DFT results

Formula & Symmetry & Case & Method & Remark & Result \\
\hline
α-quartz SiO2 & P3221 & Zr on Si's site next to Zr on Si's site, net spin 0 μB at charge 0 and 1 μB at charge -1, in a metastable form at charge -1 & HSE & the same atoms are lower as another defect; the pair isn't bound at some charges; one vibration describes it poorly; from an extrapolated curve; such barriers missed their lab check, and real ones can be far lower & Marcus electron-capture barrier, q = 0 0.18 eV \\
zircon (ZrSiO$_{4}$) & - & Zr vacancy (V$_{\mathrm{Zr}}$), total spin moment of 2 μB in the +2 charge state and 1 μB in the +1 charge state & HSE & the carrier changes its orbital on the way; a real capture probably passes through an excited state; such barriers missed their lab check, and real ones can be far lower & Marcus barrier for hole capture in charge state +1 0.03 eV \\
alpha-alumina & - & complex of the O vacancy and Ga incorporated on the Al sublattice (V$_{\mathrm{O}}$–Ga$_{\mathrm{Al}}$), total spin moment of 0 μB in the 0 charge state and 1 μB in the -1 charge state & HSE & the carrier changes its orbital on the way; such barriers missed their lab check, and real ones can be far lower & Marcus electron-capture barrier, q = 0 0.06 eV \\
zinc-blende InP & F-43m & P on In's site, net spin 1 μB at charge +1 and 0 μB at charge 0, in a metastable form at charge 0 & HISS & such barriers missed their lab check, and real ones can be far lower & Marcus electron-capture barrier, q = +1 0.03 eV; classical hole capture barrier at charge 0 from the configuration coordinate diagram 1.67 eV; Marcus barrier for hole capture in charge state 0 1.16 eV \\
4H-SiC & P63mc & Ti on Si's site next to a vacancy of Si, on the hexagonal site of Si and the quasi-cubic site of Si, net spin 3 μB at charge -1 and 2 μB at charge -2 & DD-r2SCAN & the same atoms are lower as another defect; the spin is unsure; the carrier moves to other atoms on the way, and a lower barrier may exist; such barriers missed their lab check, and real ones can be far lower & Marcus electron-capture barrier, q = -1 0.50 eV \\
monoclinic gallium oxide & - & Na incorporated on the Ga sublattice (Na$_{\mathrm{Ga}}$), 6-fold O-coordinated Ga site, mean distance 2.00 Å, total magnetic moment 0 μB for q = 0 and 1 μB for q = -1 & HSE & a lower electronic state was found; one vibration describes it poorly; the host also self-traps holes; from an extrapolated curve; such barriers missed their lab check, and real ones can be far lower & Marcus barrier for hole capture in charge state -1 0.29 eV \\
HfZrO4 & Pc & Al on Zr's site, net spin 1 μB at charge 0 and 0 μB at charge -1 & HSE & the same atoms are lower as another defect; from an extrapolated curve; such barriers missed their lab check, and real ones can be far lower & Marcus electron-capture barrier, q = 0 1.81 eV \\
rhombohedral lanthanum aluminate & R-3c & Al vacancy (V$_{\mathrm{Al}}$), total spin moment of 3 μB in the +2 charge state and 2 μB in the +1 charge state & HISS & the same atoms are lower as another defect; the spin is unsure; such barriers missed their lab check, and real ones can be far lower & Marcus electron-capture barrier, q = +2 2.22 eV; classical hole capture barrier at charge +1 from the configuration coordinate diagram 0.02 eV; Marcus barrier for hole capture in charge state +1 0.03 eV \\
cubic gallium arsenide & - & Bi incorporated on the Ga sublattice (Bi$_{\mathrm{Ga}}$), total spin moment of 0 μB in the +2 charge state and 1 μB in the +1 charge state & r²SCAN & such barriers missed their lab check, and real ones can be far lower & Marcus electron-capture barrier, q = +2 1.31 eV; classical hole capture barrier at charge +1 from the configuration coordinate diagram 0.00 eV; Marcus barrier for hole capture in charge state +1 0.00 eV \\
sphalerite zinc selenide & - & Zn vacancy (V$_{\mathrm{Zn}}$), net spin moment: 0 μB for charge 0, 1 μB for charge -1, metastable defect configuration for charge -1 & r²SCAN & the spin is unsure; one vibration describes it poorly; one charge would lose its carrier to a band; from an extrapolated curve; such barriers missed their lab check, and real ones can be far lower & Marcus electron-capture barrier, q = 0 0.01 eV; classical hole capture barrier at charge -1 from the configuration coordinate diagram 0.65 eV; Marcus barrier for hole capture in charge state -1 0.45 eV \\
β-silicon nitride & - & complex of a Si antisite on the N site and Mg incorporated on the Si sublattice (Si$_{\mathrm{N}}$–Mg$_{\mathrm{Si}}$), N site with 3 Si ligands, mean bond length 1.73 Å, net spin moment 1 μB when the charge is +2 and 0 μB when it is +1, metastable geometry at charge +2 & HSE & such barriers missed their lab check, and real ones can be far lower & Marcus electron-capture barrier, q = +2 2.08 eV; classical hole capture barrier at charge +1 from the configuration coordinate diagram 0.04 eV; Marcus barrier for hole capture in charge state +1 0.02 eV \\
MgO & Fm-3m & Fe on Mg's site, net spin 5 μB at charge +1 and 4 μB at charge 0 & HISS & the carrier changes its orbital on the way; such barriers missed their lab check, and real ones can be far lower & Marcus electron-capture barrier, q = +1 1.95 eV; classical hole capture barrier at charge 0 from the configuration coordinate diagram 0.81 eV; Marcus barrier for hole capture in charge state 0 0.73 eV \\
zinc-blende GeSi & - & complex of the O interstitial and the Si vacancy (O$_{\mathrm{i}}$–V$_{\mathrm{Si}}$), ordered compound, not a random alloy, M$_{tot}$(q = 0) = 0 μB, M$_{tot}$(q = -1) = 1 μB & r²SCAN & the same atoms are lower as another defect; such barriers missed their lab check, and real ones can be far lower & Marcus electron-capture barrier, q = 0 0.39 eV; Marcus barrier for hole capture in charge state -1 0.18 eV \\
zinc-blende gallium phosphide & F-43m & Ag incorporated on the Ga sublattice (Ag$_{\mathrm{Ga}}$), total spin moment of 1 μB in the -1 charge state and 0 μB in the -2 charge state & DD-r2SCAN & such barriers missed their lab check, and real ones can be far lower & Marcus barrier for hole capture in charge state -2 1.14 eV \\
wurtzite AlN & P63mc & Mo on Al's site, net spin 2 μB at charge +1 and 1 μB at charge 0 & r²SCAN & the spin is unsure; such barriers missed their lab check, and real ones can be far lower & Marcus electron-capture barrier, q = +1 0.27 eV; Marcus barrier for hole capture in charge state 0 2.38 eV \\
wurtzite beryllium oxide & - & H interstitial (H$_{\mathrm{i}}$), net spin moment: 0 μB for charge +1, 1 μB for charge 0, metastable defect configuration for charge +1 & HISS & one charge is never the lowest (negative U); other motions may carry the capture; one vibration describes it poorly; the carrier changes its orbital on the way; such barriers missed their lab check, and real ones can be far lower & Marcus barrier for hole capture in charge state 0 0.28 eV \\
cubic boron nitride & F-43m & Fe incorporated on the B sublattice (Fe$_{\mathrm{B}}$), net spin moment: 4 μB for charge +1, 5 μB for charge 0, metastable defect configuration for charge +1 & HISS & a lower electronic state was found; such barriers missed their lab check, and real ones can be far lower & Marcus barrier for hole capture in charge state 0 0.00 eV \\
polar orthorhombic hafnium oxide & Pca2$_{1}$ & Si incorporated on the Hf sublattice (Si$_{\mathrm{Hf}}$), net spin moment: 0 μB for charge 0, 1 μB for charge -1, metastable defect configuration for charge 0 & HISS & other motions may carry the capture; the carrier changes its orbital on the way; from an extrapolated curve; such barriers missed their lab check, and real ones can be far lower & Marcus barrier for hole capture in charge state -1 1.20 eV \\
m-zirconia & - & Sr incorporated on the Zr sublattice (Sr$_{\mathrm{Zr}}$), total spin moment of 1 μB in the -1 charge state and 0 μB in the -2 charge state & HISS & one charge is never the lowest (negative U); the host also self-traps holes; such barriers missed their lab check, and real ones can be far lower & Marcus barrier for hole capture in charge state -2 0.00 eV \\
bixbyite indium oxide & - & complex of the In vacancy and Ga incorporated on the In sublattice (V$_{\mathrm{In}}$–Ga$_{\mathrm{In}}$), 6-fold O-coordinated In site (mean distance 2.19 Å) and 6-fold O-coordinated In site (mean distance 2.19 Å), total magnetic moment 0 μB for q = -1 and 1 μB for q = -2, metastable configuration for q = -1 & DD-r2SCAN & a lower electronic state was found; one charge is never the lowest (negative U); one vibration describes it poorly; the host also self-traps holes; from an extrapolated curve; such barriers missed their lab check, and real ones can be far lower & Marcus barrier for hole capture in charge state -2 0.08 eV \\
diamond-cubic Ge & Fd-3m & In on Ge's site next to N on Ge's site, net spin 0 μB at charge 0 and 1 μB at charge -1 & HSE & depends on the cell's size; such barriers missed their lab check, and real ones can be far lower & Marcus electron-capture barrier, q = 0 0.07 eV \\
wurtzite GaN & P63mc & Sc on Ga's site next to interstitial N, net spin 1 μB at charge +2 and 2 μB at charge +1 & HSE & other motions may carry the capture; the carrier changes its orbital on the way; such barriers missed their lab check, and real ones can be far lower & Marcus electron-capture barrier, q = +2 0.35 eV \\